DFT results

formula; symmetry; system; functional; remark; ¹⁴N A-tensor eigenvalue of smallest magnitude [MHz]; intermediate-magnitude principal value of the ¹⁴N hyperfine tensor [MHz]; A(¹⁴N) principal value (largest in magnitude) [MHz]; core-polarization contribution to the ¹⁴N isotropic hyperfine coupling constant [MHz]
beta-Si3N4; P63/m; Ge on Si's site next to interstitial H, charge 0, spin 1/2, about Cs symmetry, nucleus: N with 2 Si at 1.72 to 1.73 Å and 1 Ge at 1.88 Å, 1.88 Å from the atom with the most spin, mean of 2 alike; hybrid DFT (HSE06); this charge is never the stable one; 6.26; 6.41; 18.9; -3.82
aluminum nitride (AlN); -; N on the Al site, charge -2, spin 1, about Cs symmetry, nucleus: N with 3 Al at 1.79 to 1.80 Å, 2.76 Å from the atom with the most spin, mean of 2 alike; hybrid DFT (HSE06); -; 4.44; 4.47; 8.90; -1.26
gallium nitride (GaN); -; substitutional Zn impurity at the Ga site, charge 0, spin 1/2, about Cs symmetry, nucleus: N with 3 Ga at 1.91 to 1.93 Å and 1 Zn at 1.99 Å, 3.32 Å from the atom with the most spin, mean of 2 alike; hybrid DFT (HSE06); -; -1.08; -1.09; 8.77; -3.29
sinoite (disilicon dinitride oxide); -; defect pair of N on the O site and H at an interstitial site, charge -1, spin 1/2, about Cs symmetry, nucleus: N with 3 Si at 1.70 to 1.77 Å, 1.77 Å from the atom with the most spin, mean of 2 alike; hybrid DFT (HSE06); this charge is never the stable one; 21.0; 21.1; 24.7; -0.65
α-quartz silica; P3_221; substitutional N impurity at the O site, charge +1, spin 1, about C1 symmetry, nucleus: N with 2 Si at 1.80 to 1.81 Å, part of the defect and with the most spin; hybrid DFT (HSE06); HSE06, which gave the structure, may spread the hole too far; -16.9; 48.4; 49.5; -43.3
monoclinic hafnium oxide; -; defect pair of a substitutional N impurity at the O site and H at an interstitial site, charge -1, spin 1/2, on the O site with 3 Hf at a mean 2.08 Å, about C1 symmetry, nucleus: N with 1 H at 1.03 Å and 3 Hf at 2.10 to 2.17 Å, part of the defect, 2.15 Å from the atom with the most spin; hybrid DFT (HSE06); this charge is never the stable one; -0.02; -0.17; -0.49; 0.27
HfSiO4; I41/amd; N on O's site, charge +3, spin 1, about C1 symmetry, nucleus: N with 1 O at 1.29 Å and 2 Hf at 2.52 to 2.89 Å, part of the defect and with the most spin; hybrid DFT (HSE06); "this charge is never the stable one; a lower, rearranged state exists"; -13.4; 49.9; 54.4; -41.9